Zn on Ga's site next to interstitial H in InGaZnO4 (P2/m) (Ga and Zn ordered in rows, charge 0, atom: Zn with 5 O at 1.94 to 2.17 Å, part of the defect) was studied in r2SCAN ΔSCF (remark: such values missed their lab check, which had only other elements), where its ΔBE(Zn 2p) vs. defect-free bulk equals 0.08 eV, its initial-state component of the zinc 2p XPS chemical shift, referenced to the defect-free host equals 0.07 eV and its final-state contribution to the Zn 2p core-level shift relative to the perfect crystal equals 0.01 eV.
Within r2SCAN ΔSCF, a Zn atom (neighbours O at 1.90, 1.97, 1.99 and 2.02 Å; nearest metal Zn at 2.78 Å; 2.25 Å from the defect) at an O vacancy (charge +2; the missing O was bonded to 3 In and 1 Zn; nearest metals In at 2.1 Å, In at 2.2 Å, Zn at 2.3 Å, In at 2.7 Å and Zn at 3.2 Å) in amorphous ternary oxide containing indium and zinc in a mole ratio of 2 to 1 (remark: not checked against measurements; a learned potential made the glass; includes a lasting rearrangement of the glass; without the cell's charged background, about 0.2 eV higher per unit of positive charge) is found to have a Zn 2p binding energy relative to the average for zinc in the defect-free film of -0.20 eV.
Within LAK ΔSCF on r2SCAN geometries, a Zn atom (neighbours O at 2.01, 2.04, 2.10, 2.10 and 2.19 Å; nearest metal Zn at 3.01 Å) in amorphous phase of In-Ga-Zn-O with 1:3:2 cation stoichiometry (defect-free, melt-quenched sample 5) (remark: not checked against measurements; a learned potential made the glass) is found to have a Zn 2p binding energy relative to the average for zinc in the defect-free film of -0.08 eV.
Within r2SCAN ΔSCF, a Zn atom (with a share of the trapped electrons; neighbours O at 1.94, 1.98 and 2.21 Å; nearest metal In at 2.71 Å; 4.77 Å from the defect) at interstitial H (charge -1; as a hydroxyl; nearest metals In at 2.6 Å, Zn at 2.7 Å, In at 2.7 Å, In at 2.7 Å and In at 2.8 Å) in amorphous phase of In-Ga-Zn-O with 2:1:2 cation stoichiometry (remark: not checked against measurements; a learned potential made the glass; it may ionize in a larger cell; metals trap two of the electrons, and in HSE06 such forms are almost never as stable as charge +1; includes a lasting rearrangement of the glass; without the cell's charged background, about 0.2 eV higher per unit of positive charge) is found to have a Zn 2p binding energy relative to the average for zinc in the defect-free film of -0.37 eV.
Within r2SCAN ΔSCF, a Zn atom (neighbours O at 1.94, 1.94 and 1.95 Å; H at 1.64 Å; nearest metal Zn at 2.97 Å; 1.64 Å from the defect) at interstitial H (charge -1; as H on metal; nearest metals Zn at 1.6 Å, Zn at 1.7 Å, Zn at 2.4 Å, Zn at 2.6 Å and Zn at 3.1 Å) in amorphous ternary oxide containing indium and zinc in a mole ratio of 1 to 5 (remark: not checked against measurements; a learned potential made the glass; usually not the lowest form at this charge; without the cell's charged background, about 0.2 eV higher per unit of positive charge) is found to have a Zn 2p binding energy relative to the average for zinc in the defect-free film of 0.07 eV.
A Zn atom (neighbours O at 1.94, 1.97, 1.99 and 2.09 Å; nearest metal Zn at 2.94 Å; 2.28 Å from the defect) at interstitial H (charge +1; as a hydroxyl; nearest metals Zn at 2.3 Å, Zn at 2.3 Å, Zn at 2.5 Å, Zn at 2.5 Å and In at 2.6 Å) in amorphous ternary oxide containing indium and zinc in a mole ratio of 1 to 3 was studied in r2SCAN ΔSCF (remark: not checked against measurements; a learned potential made the glass; without the cell's charged background, about 0.2 eV higher per unit of positive charge), where its Zn 2p binding energy relative to the average for zinc in the defect-free film equals 0.38 eV.